otherwise H-covered Si(001)-2×1, reaction SiCl3* + H* → SiCl2* + HCl(g) (elimination from an adsorbed fragment; the group's Cl leaves with the other site's H, and its Si atom bonds to that site) at the two atoms of one dimer (Ge-SiCl3 and Ge-H), 2.36 nm² cell; transition-state theory on r²SCAN+rVV10 (remark: not checked against measurements); base-10 logarithm of the barrier-crossing rate constant in s⁻¹ at 400 °C: -7.3; base-10 logarithm of the barrier-crossing rate constant in s⁻¹ at 600 °C: -2.3; base-10 logarithm of the barrier-crossing rate constant in s⁻¹ at 800 °C: 0.8; base-10 logarithm of the barrier-crossing rate constant in s⁻¹ at 1000 °C: 2.9
amorphous SiO2 with 4.1 OH per nm², reaction O-H* + O-HfBr3* → (O)2HfBr2* + HBr (later ligand exchange; following O-H* + HfBr4 → O-HfBr3* + HBr; the grafted Hf is bonded to one O and one OH of the surface), 1.45 nm² cell; transition-state theory on RPBE//r²SCAN+rVV10 (remark: r2SCAN+rVV10 missed its lab check on barriers; one patch of a glass that a learned potential made; the products lie above the transition state); base-10 logarithm of the barrier-crossing rate constant in s⁻¹ at 100 °C: 4.2; base-10 logarithm of the barrier-crossing rate constant in s⁻¹ at 200 °C: 6.1; base-10 logarithm of the barrier-crossing rate constant in s⁻¹ at 300 °C: 7.4; base-10 logarithm of the barrier-crossing rate constant in s⁻¹ at 400 °C: 8.2
stepped 4H-SiC(000-1) surface with bilayer steps, H-terminated except at the reaction site, reaction BH3(g) → BH2* + H* (dissociative adsorption; BH2 goes to the C atom and H to the Si atom) at an atom of a step's edge and a top atom bonded to it (bare Si and bare C), lateral cell area of 2.62 nm²; transition-state theory on RPBE//r²SCAN+rVV10 (remark: r2SCAN+rVV10 missed its lab check on barriers); common logarithm of the rate constant in s⁻¹ for the adsorbed reactant to cross the barrier at 1100 °C: 12.3; common logarithm of the rate constant in s⁻¹ for the adsorbed reactant to cross the barrier at 1350 °C: 12.3; common logarithm of the rate constant in s⁻¹ for the adsorbed reactant to cross the barrier at 1600 °C: 12.3
Si(100)-(2×1), with one H on each dimer atom, reaction Si-H* + AlMe2(OiPr) → Si-AlMe(OiPr)* + CH4 (ligand exchange on a hydrogen-ended surface), 1.18 nm² cell; transition-state theory on r²SCAN+rVV10 (remark: not checked against measurements); common logarithm of the rate constant in s⁻¹ for the adsorbed reactant to cross the barrier at 100 °C: -1.7; common logarithm of the rate constant in s⁻¹ for the adsorbed reactant to cross the barrier at 200 °C: 1.4; common logarithm of the rate constant in s⁻¹ for the adsorbed reactant to cross the barrier at 300 °C: 3.4; common logarithm of the rate constant in s⁻¹ for the adsorbed reactant to cross the barrier at 400 °C: 4.8
hydroxylated m-ZrO₂(-111) with 4.5 bridging OH groups per nm², reaction O-H* + HfCl4 → O-HfCl3* + HCl (first ligand exchange), lateral cell area of 1.33 nm²; transition-state theory on HSE06-D3(BJ)//r²SCAN+rVV10 (remark: r2SCAN+rVV10 missed its lab check on barriers; a more strongly bound state lies off this path; the products lie above the transition state); common logarithm of the rate constant in s⁻¹ for the adsorbed reactant to cross the barrier at 100 °C: -0.2; common logarithm of the rate constant in s⁻¹ for the adsorbed reactant to cross the barrier at 200 °C: 2.4; common logarithm of the rate constant in s⁻¹ for the adsorbed reactant to cross the barrier at 300 °C: 4.1; common logarithm of the rate constant in s⁻¹ for the adsorbed reactant to cross the barrier at 400 °C: 5.3
H-covered Si(001)-2×1, with one Ga atom in the nearest like top site that isn't bonded to the site, reaction H* + H* → H2(g) (recombinative desorption) at the two atoms of one dimer (Si-H and Si-H), no H on Ga, 2.36 nm² cell; transition-state theory on rev-vdW-DF2//r²SCAN+rVV10 (remark: r2SCAN+rVV10 missed its lab check on barriers); base-10 logarithm of the barrier-crossing rate constant in s⁻¹ at 400 °C: -4.8; base-10 logarithm of the barrier-crossing rate constant in s⁻¹ at 600 °C: -0.6; base-10 logarithm of the barrier-crossing rate constant in s⁻¹ at 800 °C: 2.0; base-10 logarithm of the barrier-crossing rate constant in s⁻¹ at 1000 °C: 3.8
hydrogen-covered Ge₀.₈₇₅Sn₀.₁₂₅ (001) surface with 2×1 periodicity, apart from the reaction site, with in-plane lattice constrained to germanium (ε = −1.9%), reaction Cl* + H* → HCl(g) (recombinative desorption) at neighbouring atoms of two dimers in one row (Ge-Cl and Ge-H), lateral cell area of 2.56 nm²; transition-state theory on RPBE//r²SCAN+rVV10 (remark: r2SCAN+rVV10 missed its lab check on barriers; one random arrangement of the alloy; the products lie above the transition state; the saddle may be that of another motion); base-10 logarithm of the barrier-crossing rate constant in s⁻¹ at 300 °C: -0.2; base-10 logarithm of the barrier-crossing rate constant in s⁻¹ at 400 °C: 1.9; base-10 logarithm of the barrier-crossing rate constant in s⁻¹ at 500 °C: 3.4
adsorbate-free Si₀.₇₅Ge₀.₂₅(001)-(2×1), reaction SiH2Cl2(g) → SiHCl2* + H* (dissociative adsorption) at the two atoms of one dimer (bare Si and bare Si), lateral cell area of 2.41 nm²; transition-state theory on HSE06-D3(BJ)//r²SCAN+rVV10 (remark: r2SCAN+rVV10 missed its lab check on barriers; one random arrangement of the alloy); common logarithm of the rate constant in s⁻¹ for the adsorbed reactant to cross the barrier at 800 °C: 10.5; common logarithm of the rate constant in s⁻¹ for the adsorbed reactant to cross the barrier at 1000 °C: 10.6
β-Si3N4(0001) with 6.0 NH2 and 6.0 NH per nm², etch step (*N)SiF3 + HF(g) + NH3(g) → *NH + NH3(g) + SiF4(g) (HF breaking the last Si-N back bond, with NH3 as the proton's relay; once the site has reacted with 2 HF; the site also has a dative bond), 1.50 nm² cell; transition-state theory on HSE06-D3(BJ)//r²SCAN+rVV10 (remark: r2SCAN+rVV10 missed its lab check on barriers; the reference surface relaxed to a lower form); lg(k/s⁻¹) at 25 °C, reactant already adsorbed: -2.1; lg(k/s⁻¹) at 250 °C, reactant already adsorbed: 4.0; lg(k/s⁻¹) at 600 °C, reactant already adsorbed: 7.3
hydroxylated monoclinic HfO2(001), with 7.6 bridging OH per nm², reaction O-H* + AlMe2(OiPr) → O-AlMe(OiPr)* + CH4 (first ligand exchange), lateral cell size 1.06 nm²; transition-state theory on r²SCAN+rVV10 (remark: this method missed its lab check on barriers); lg(k/s⁻¹) for passage over the barrier from the adsorbed state at 100 °C: 4.2; lg(k/s⁻¹) for passage over the barrier from the adsorbed state at 200 °C: 6.1; lg(k/s⁻¹) for passage over the barrier from the adsorbed state at 300 °C: 7.4; lg(k/s⁻¹) for passage over the barrier from the adsorbed state at 400 °C: 8.3
H/GaN(0001) (adsorbed H outside the reacting site, 1 Si atom in the nearest like top-layer site not bonded to it), reaction NH2* + H* → NH3(g) (recombinative desorption) at two neighbouring top atoms (Ga-NH2 and Ga-H), 0.75 ML H coverage, 1.05 nm² surface cell; transition-state theory on RPBE//r²SCAN+rVV10 (remark: r2SCAN+rVV10 missed its lab check on barriers; a higher saddle may lie on the way; the products lie above the transition state; the surface rearranged as it relaxed); base-10 logarithm of the barrier-crossing rate constant in s⁻¹ at 700 °C: 6.1; base-10 logarithm of the barrier-crossing rate constant in s⁻¹ at 900 °C: 7.5; base-10 logarithm of the barrier-crossing rate constant in s⁻¹ at 1100 °C: 8.5
hydroxylated α-Al2O3(0001), with 15.3 bridging OH per nm², reaction O-MoF5* + H2O → O-MoF4(OH)* + HF (co-reactant's ligand exchange; following O-H* + MoF6 → O-MoF5* + HF; the grafted Mo is bonded to one O of the surface), 1.37 nm² cell; transition-state theory on ωB97M-V//r²SCAN+rVV10 (remark: r2SCAN+rVV10 missed its lab check on barriers; the saddle may be that of another motion); common logarithm of the rate constant in s⁻¹ for the adsorbed reactant to cross the barrier at 300 °C: 3.2; common logarithm of the rate constant in s⁻¹ for the adsorbed reactant to cross the barrier at 400 °C: 4.1